F at a subsurface interstitial site of the Al/Ru-terminated RuAl(110) surface, the most weakly bound atom of an adsorbed layer of 5.3 F atoms/nm² (4 per cell), with the others left on the surface, most stable site 2.15 to 4.3 Å deep by rev-vdW-DF2 (remark: metastable, as a structure with a displaced host atom lies over 1 eV lower) => lowest of the three F normal-mode frequencies in a rigid host 194 cm⁻¹, second lowest of the three F normal-mode frequencies in a rigid host 311 cm⁻¹, vibrational wavenumber of F in the frozen host (highest of its three modes) 429 cm⁻¹
F_ad on the (100) face of Ir, 1.7 F atoms/nm², most stable site by rev-vdW-DF2 (remark: the real surface reconstructs, unlike this one) => lowest of the three F normal-mode frequencies in a rigid host 134 cm⁻¹, second lowest of the three F normal-mode frequencies in a rigid host 229 cm⁻¹, vibrational wavenumber of F in the frozen host (highest of its three modes) 369 cm⁻¹
transition state for F diffusion into Ni/Si-terminated NiSi(010), axes b < a < c, 1.7 F atoms/nm², between its most stable site on the surface and that up to 2.15 Å deep by rev-vdW-DF2 (remark: rough, as the saddle is mainly a motion of other atoms; the saddle leads to a state with a displaced host atom) => lower frequency of the two F modes orthogonal to the reaction coordinate in a rigid host 182 cm⁻¹, F vib. freq. (fixed host, higher of 2 modes ⊥ to path) 352 cm⁻¹